Calculated properties

Within r²SCAN+SOC, the titanium selenide Ti2Se3 in R-3c, #167 is found to have a magnetic anisotropy field H_K of 1.6 T.

MnFeCoGa in Pmmm was studied in r²SCAN+SOC, where its magnetic anisotropy field H_K equals 2.9 T.

ZnCr5S8 in I-4m2 was studied in r²SCAN+SOC, where its magnetic anisotropy field H_K equals 0.54 T, its magnetic hardness parameter κ equals 0.61 and its theoretical maximum energy product equals 109 kJ/m³.

Within r²SCAN+SOC, FeCo4Ge in C2/m is found to have a magnetic anisotropy field H_K of 0.13 T, a magnetic hardness parameter κ of 0.20 and a theoretical maximum energy product of 152 kJ/m³.

Within r²SCAN+SOC, the chromium manganese arsenide CrMn2As4 in C2/m, #12 is found to have a magnetic anisotropy field H_K of 0.16 T, a magnetic hardness parameter κ of 0.32 and a theoretical maximum energy product of 79 kJ/m³.

FeAl2 in Cmcm was studied in r²SCAN+SOC, where its magnetic anisotropy field H_K equals 0.98 T.